Calculated properties

1. InAgTiMg [P4mm]: AM05 average DOS within approximately ±0.2 eV of the Fermi level 0.696 states/eV per atom, avg. Fermi velocity vF 3.486 10⁵ m/s
2. 3R-MoSe2, +1.2% biaxial strain in the (0001) plane: PBEsol on HSE06 bands with spin–orbit coupling μn (directional avg., T = 300 K) 153.7 cm²/Vs, mean μe in the strained plane at 300 K 229.8 cm²/Vs, μe,⊥(300 K) along the strain-plane normal 1.505 cm²/Vs, μp at 300 K (isotropic average) 214.3 cm²/Vs, μh (strain-plane average, 300 K) 269.4 cm²/Vs; vs lab value: MoSe2 (P63/mmc): electron mobility = 15 cm²/(V s) (298 K, n-type)